First-principles data

| formula | symmetry | system | functional | strain energy Es [meV per atom] | mean in-plane stress (negative in compression) [GPa] |
|---|---|---|---|---|---|
| ordered In0.5Al0.5Sb | P3m1, #156 | (0001) biaxial strain, ε = +1% | DFT (PBEsol) | 2.015 | 1.002 |
| ordered LiTa0.5Nb0.5O3 | R-3, #148 | (0001) biaxial strain, ε = +2% | SevenNet-l3i5 (machine-learned potential) | 6.023 | 4.266 |